Computed values

## H$_{2}$* on O-precovered Rh(211), 7.5 O nm⁻², 1.07 nm² cell
r2SCAN+rVV10//rev-vdW-DF2 results
remark: the same calculation in rev-vdW-DF2 missed its lab check on clean surfaces; it may split as it lands; the slab's lower magnetic state isn't used
shift in adsorption energy vs. the clean surface (positive if weaker): 0.25 eV

## CH$_{2}$CH$_{2}$I* on O-precovered Mo(110), 10.7 O nm⁻², 1.12 nm² cell
optB88-vdW//rev-vdW-DF2 results
remark: the same calculation in rev-vdW-DF2 missed its lab check on clean surfaces; the layer rearranges into a higher form than its reference, and a lower one may exist; an adsorbed state may be short-lived; the layer has a lower arrangement that the search missed
shift in adsorption energy vs. the clean surface (positive if weaker): -0.04 eV

## SiH$_{2}$CH$_{3}$ on Ni/Si-terminated NiSi(111) + 1.3 iPr-amd/nm² precoverage, 1.54 nm² cell, iPr-amd: N,N'-diisopropylacetamidinate
rev-vdW-DF2 results
remark: this method missed its lab check on clean surfaces; the clean surface's cell may differ in width
shift in adsorption energy vs. the clean surface (positive if weaker): 0.16 eV

## CH$_{2}$OH adsorbate on Ru(0001) predosed with 1.3 dmbd per square nanometre, 1.59 nm² cell, dmbd: 2,3-dimethylbutadiene
RPBE//rev-vdW-DF2 results
remark: the same calculation in rev-vdW-DF2 missed its lab check on clean surfaces; the clean surface's cell may differ in width
shift in adsorption energy vs. the clean surface (positive if weaker): 0.16 eV

## Mo(N(CH3)2)4 adsorbed on Si-terminated tetragonal MoSi2(112) precovered with 6.1 Cl per nm², 1.65 nm² cell
rev-vdW-DF2 results
remark: this method missed its lab check on clean surfaces; the surface itself rearranges; includes a transfer of charge that depends on the cell, and is probably overstated; an adsorbed state may be short-lived; the search may have missed a lower arrangement of the layer; may include a further rebuilding of the surface; the clean surface was searched harder than the layer; it binds differently on the clean surface
shift in adsorption energy vs. the clean surface (positive if weaker): 1.31 eV

## SiH$_{3}$CH$_{3}$ on diazabutadiene-precovered (0.7 iPr-dad nm⁻²) Si-terminated CoSi$_{2}$(111), 1.49 nm² cell, iPr-dad: 1,4-diisopropyl-1,4-diazabutadiene
rev-vdW-DF2 results
remark: this method missed its lab check on clean surfaces; the clean surface's cell may differ in width
shift in adsorption energy vs. the clean surface (positive if weaker): -0.09 eV

## SiH$_{2}$I$_{2}$/NbSi$_{2}$(10$\bar{1}$2) (Si-terminated, Si precoverage 13.7 nm⁻²), 1.53 nm² cell
r2SCAN+rVV10//rev-vdW-DF2 results
remark: the same calculation in rev-vdW-DF2 missed its lab check on clean surfaces; an adsorbate has partly split; an adsorbed state may be short-lived; it may split as it lands; the layer has a lower arrangement that the search missed; it binds differently on the clean surface
shift in adsorption energy vs. the clean surface (positive if weaker): 0.97 eV

## Ir(CH$_{2}$CHCH$_{2}$)(CO)$_{3}$* on O-precovered Ir(111), 7.4 O nm⁻², 1.61 nm² cell
rev-vdW-DF2 results
remark: this method missed its lab check on clean surfaces; a ligand is bound by another atom than usual; an adsorbed state may be short-lived; a bond is so stretched that an adsorbate may be little more than its pieces; it may split as it lands
shift in adsorption energy vs. the clean surface (positive if weaker): 1.34 eV